DFT results

Mo(110)-(2×1)-O (θ = 1/2, 3-fold hollow sites), C atom (in C9H17HfN2; bonded to 3 H and N; one of 4 alike) of reacted HfCp(NMe2)3 (split into C9H17HfN2 (on Mo and O) and C2H6N (on Mo)), surface coverage 0.89 nm⁻² | RPBE ΔSCF on r2SCAN+rVV10 geometries (remark: its lab check passed, but had no case like this; other products may be lower) | EB(C 1s) (EF = 0, calibrated to one experimental line) 285.11 eV
the gas-phase oxidative addition Co(CO)3 + SiH2Cl2 → CoH(SiHCl2)(CO)3 | ωB97X-D3(BJ) (remark: the bond is only partly broken in the product) | entropy of reaction at 298 K and 1 bar -158.5 J/(mol K) | zero-point vibrational energy contribution to the heat of reaction 2.9 kJ/mol
substitutional O on the S site in a freestanding puckered GeS monolayer | dielectric-dependent range-separated hybrid r2SCAN (remark: the defect holds the carrier little better than the perfect sheet does; an unsure charge correction; such values missed their lab check) | charge-state transition level (2-/1-) referenced to the VBM 3.09 eV | charge-state transition level (2-/1-) under the CBM 0.37 eV | absolute (-1/-2) transition level (vacuum level = 0) -3.05 eV
wurtzite AlN with 8.33% B on the cation sublattice, (0001)-oriented film at +3% biaxial strain, single Al44B4N48 special quasirandom structure | r2SCAN+rVV10 (remark: not checked against measurements) | cell length a 3.153 angstrom | unit-cell dimension along the c axis 4.816 angstrom
the gas-phase ligand exchange HfCl4 + AlH(CH3)2 → HfHCl3 + Al(CH3)2Cl | ωB97M-V//ωB97X-D3(BJ) (remark: not checked against measurements) | H(products) − H(reactants) at 298 K 22.5 kJ/mol | Gibbs free energy of the products relative to the reactants at 100 °C and 1 bar 17.2 kJ/mol | Gibbs free energy of the products relative to the reactants at 200 °C and 1 bar 15.6 kJ/mol | Gibbs free energy of the products relative to the reactants at 300 °C and 1 bar 14.0 kJ/mol | Gibbs free energy of the products relative to the reactants at 400 °C and 1 bar 12.4 kJ/mol
gaseous GeCl3(NiPr2), name: trichloro(diisopropylamino)germane | binary-encounter-Bethe (BEB) theory on Hartree-Fock orbitals with an ωB97M-V threshold (remark: not checked against measurements) | maximum total EI cross section 28.8 Å² | electron energy at the ionization cross section maximum 75 eV
amorphous SiO2 with 4.1 OH per nm², band of the bend of OH bonded to Si (mixed with the Si-O stretch of OH bonded to Si; motion of the slab's own bonds; the 4th highest in wavenumber of 4 such; one mode per cell) at the reacting site after the step O-H* + O-MoCl4* → (O)2MoCl3* + HCl (earlier: MoCl5 binds at O-H and loses Cl as HCl), 1.5 nm² cell | r2SCAN+rVV10 (remark: one small patch, and a learned potential made the glass; the product may have lower forms) | relative contribution of the named vibration to the band 60 %
pristine W(110), inhibitor layer of phenylphosphonic acid (bound by PhPO3H2 → PC6H6O3* + ½ H2), lateral cell area: 1.48 nm² | optB88-vdW//r2SCAN+rVV10 (remark: r2SCAN+rVV10 missed its lab check on layers' densities and losses) | reaction energy per molecule for raising the grafting density from 0 to 0.7 nm⁻² -4.61 eV | reaction energy per molecule for raising the grafting density from 0.7 to 1.3 nm⁻² -4.72 eV | reaction energy per molecule for raising the grafting density from 1.3 to 2 nm⁻² -4.31 eV | reaction energy per molecule for raising the grafting density from 2 to 2.7 nm⁻² -1.66 eV